| Crystal | System | Theory | Result |
|---|---|---|---|
| the reactant complex of the gas-phase abstraction NbF5 + SiCl3 → NbF4 + SiCl3F | doublet | ωB97X-D3(BJ) | Nb-F distance (bond that the reaction breaks) 1.88 Å; Nb-F Mayer bond order (bond that the reaction breaks) 0.85; Si-F distance (bond that the reaction forms) 2.84 Å; Si-F Mayer bond order (bond that the reaction forms) 0.04 |
| gas-phase silylation TS for NbF5 + SiHCl3 → Nb(SiCl3)F4 + HF | singlet-state reaction | ωB97X-D3(BJ) | Nb-F distance (breaking bond) 2.19 Å; Nb-F Mayer bond order (breaking bond) 0.40; H-Si distance (breaking bond) 1.86 Å; H-Si Mayer bond order (breaking bond) 0.31; Nb-Si distance (forming bond) 2.81 Å; Nb-Si Mayer bond order (forming bond) 0.54 |
| entrance-channel complex of the gas-phase NbF5 + SiH3 → NbF4 + SiH3F abstraction | calculated as a doublet | ωB97X-D3(BJ) | Nb-F distance (bond that the reaction breaks) 1.87 Å; Nb-F Mayer bond order (bond that the reaction breaks) 0.93; Si-F distance (bond that the reaction forms) 3.12 Å; Si-F Mayer bond order (bond that the reaction forms) 0.00 |